- YAlO3 (R-3c), (11-20) surface, 10.6 Å film: WC (remark: doubtful: it includes the strain energy of another functional's geometry) surface energy 1.58 J/m²
- Al2AsP(11-20) (R3m, No. 160), 5.9 Å thick: DFT-LDA (remark: doubtful: it includes the strain energy of another functional's geometry) surface energy 1.03 J/m²
- HfN3Zr2(001) (I4/mmm, No. 139), 20.4 Å thick: GGA-PBEsol surface energy 1.67 J/m²
- LiI (Fm-3m), (110) surface, 4.3 Å film: PBEsol+D3(BJ) surface energy 0.37 J/m²
- stishovite (silicon(IV) oxide), (001) surface plane, 5.4 Å thick: GGA-PBEsol surface energy 1.22 J/m² [experiment: SiO2 (phase not stated): mean surface energy 0.287 J/m²]
- CaZn2P2 (P-3m1), (11-20) surface, 8.0 Å film: LAK (remark: doubtful: it includes the strain energy of another functional's geometry) surface energy 0.84 J/m²
- CuO2Zn(11-20) (P3m1, No. 156), 8.0 Å thick: PBE+U (remark: doubtful: it includes the strain energy of another functional's geometry) surface energy 0.91 J/m²
- zirconium(IV) selenide (ZrSe2) (Pca21, No. 29), (100) surface plane, 13.3 Å thick: rSCAN (remark: doubtful: it includes the strain energy of another functional's geometry) surface energy 0.83 J/m²